Simulation summary

1. ordered CSi0.5Ge1.5 (No. 8): r²SCAN formation energy 0.44 eV/atom
2. Sn4As7N (No. 146): GGA-PBEsol formation energy 0.12 eV/atom
3. FePb2 (No. 140): HSE (remark: doubtful) formation energy 0.19 eV/atom
4. CaAg3Si2 (Cmmm): r²SCAN formation energy -0.07 eV/atom
5. Hf8In (I4/mmm): MACE-MPA-0 (machine-learned potential) formation energy -0.04 eV/atom
6. CrRh4 (I4/m): PET-OMat-S (machine-learned potential) formation energy -0.06 eV/atom
7. RbKCaH4 (No. 107): BEEF-vdW formation energy -0.37 eV/atom
8. AuGaSeS (C2): SevenNet-l3i5 (machine-learned potential) formation energy -0.39 eV/atom
9. Ge2TeSe6 (No. 12): vdW-DF-cx (remark: doubtful: it includes the strain energy of another functional's geometry) formation energy -0.10 eV/atom
10. Cu2InGaS4 (No. 82): MS0 formation energy -0.54 eV/atom
11. NaLiMgS2 (No. 156): PET-OMat-S (machine-learned potential) formation energy -1.33 eV/atom
12. YTlGeI6 (No. 149): SevenNet-l3i5 (machine-learned potential) formation energy -1.01 eV/atom
13. NbIr (No. 63): HSE (remark: doubtful: it includes the strain energy of another functional's geometry) formation energy -0.66 eV/atom
14. Ca2NF (No. 227): r²SCAN formation energy -2.26 eV/atom
15. InCu2Sn4 (No. 166): rVV10 (remark: doubtful: it includes the strain energy of another functional's geometry) formation energy 0.06 eV/atom
16. Zr2FeZn (No. 123): LDA (remark: doubtful: it includes the strain energy of another functional's geometry) formation energy -0.23 eV/atom